PET-MAD-S 1.6 (machine-learned potential) gives the neutral point defect V_In (11-fold site) in BaPt4In6 intermetallic (P-6m2) (33-atom cell, from the pure elements) an E_f of 2.03 eV.
DD-r2SCANH predicts that the magnesium tin zinc oxide Mg2Sn3ZnO6 (Pm) has a calculated width of the largest electronic gap close to E_F of 2.268 eV and a calculated HOMO-LUMO energy gap ΔE_HL of 2.268 eV.
DFT (r2SCAN) predicts that the point defect Bi_W in zinc tungsten nitride ZnWN2 (P63mc) (1 in 8) has an energy of substitution of 8.77 eV.
DFT (PBEsol) gives the point defect Ta_Nb in YNb2Pd9 intermetallic (P4/mmm) (1 in 8) a density of electronic states g(E) within roughly 0.4 eV on either side of the Fermi level of 0.872 states/eV per atom.
hybrid DFT (HSE06) predicts that the (101) surface of Au2In (I4/mcm) (13.6 Å film) (remark: doubtful: it includes the strain energy of another functional's geometry) has a surface formation energy of 0.73 J/m².
Experimentally, undoped SnS2 (P-3m1) has a band gap of 2.17 eV. r2SCAN+D3(BJ) predicts that the point defect Ir_Sn in tin disulfide (SnS2) (I41/amd) (1 in 8) has a calculated width of the largest electronic gap close to E_F of 1.159 eV and a calculated HOMO-LUMO energy gap ΔE_HL of 0.000 eV.
DFT (PBEsol) predicts that the chromium tantalum niobium carbide Cr2TaNbC4 (R-3m) has a density of electronic states g(E) within roughly 0.4 eV on either side of the Fermi level of 0.596 states/eV per atom, a spin polarization P close to the Fermi level of 36.16 % and a maximum local spin moment of 1.510 μ_B.
DFT (r2SCAN) gives Cs2NbClI5 (I4mm) a formation energy of -1.40 eV/atom.
HSEsol predicts that the (010) facet of tungsten molybdenum germanide WMo2Ge6 (Immm) (12.3 Å film) has a calculated band gap of 0.00 eV.
r2SCAN+D3(BJ) gives the point defect Cl_S (site 2 of 2) in GaIn7S2Se6 (Pm) (1 in 4) a lattice parameter a of 6.850 Å, a cell length b of 3.977 Å, a c of 16.74 Å, an avg. dopant–NN distance (3 neighbors) of 2.751 Å and a volumetric strain based on volume per atom of 0.885 %.
SG4 gives the (11-20) surface of TlCdInBr6 (P312) (10.5 Å film) an electron affinity of 3.86 eV.
hybrid DFT (HSE06) gives O8Si3Ti (P3m1) a formation energy of -3.01 eV/atom.